First-principles data

DFT (r2SCAN) run on Ba8MnGe [P4/nmm] finished: density = 3.57 g/cm³